At the GGA-PBE level, the (001) surface of CoWP [Pnma] (13.5 Å film) shows a mean distance to the closest neighbouring atom of 2.257 Å, a slab thickness between the outermost nuclei of 12.23 Å and a minimum nearest-neighbour distance of 2.159 Å. According to GGA-PBEsol, the (11-20) surface of anti-CdI2-type Ti2O [P-3m1] (5.9 Å film) has a mean distance to the closest neighbouring atom of 2.000 Å, a slab thickness between the outermost nuclei of 4.257 Å and a minimum nearest-neighbour distance of 1.953 Å. According to GGA-PBE, the (001) Mg2O3Zn surface [Immm, no. 71] (9.1 Å film) has a mean distance to the closest neighbouring atom of 2.047 Å, a slab thickness between the outermost nuclei of 7.556 Å and a minimum nearest-neighbour distance of 2.005 Å. According to PBE+D3(BJ), a nanosheet of Hf3Se8Ta [C2/m, no. 12] (1 layer) has a mean distance to the closest neighbouring atom of 2.639 Å, a thickness between the outermost atoms of 3.233 Å, an a of 3.650 Å and a lattice parameter b of 12.66 Å. According to GGA-PBE, a thin (100)-oriented layer of Ga3Ta2 (about 10 Å thick ({310} on the underlying cubic axes), with In for the outermost Ga) has a mean distance to the closest neighbouring atom of 2.756 Å, a thickness between the outermost atoms of 9.445 Å and a nearest-neighbour distance from a substitution site to the rest of the slab of 2.933 Å. According to GGA-PBEsol, the (10-11) facet of GeP3 (germanium triphosphide) [R-3m, no. 166] (15.4 Å film) has a mean distance to the closest neighbouring atom of 2.285 Å, a slab thickness between the outermost nuclei of 12.76 Å and a minimum nearest-neighbour distance of 2.213 Å. According to GGA-PBEsol, the (001) B20 cobalt monosilicide surface (6.6 Å film) has a mean distance to the closest neighbouring atom of 2.288 Å, a slab thickness between the outermost nuclei of 5.084 Å and a minimum nearest-neighbour distance of 2.268 Å. According to GGA-PBEsol, the (111) Ga6La2Mn surface [Fm-3m, no. 225] (5.1 Å film) has a mean distance to the closest neighbouring atom of 2.613 Å, a slab thickness between the outermost nuclei of 3.210 Å and a minimum nearest-neighbour distance of 2.452 Å.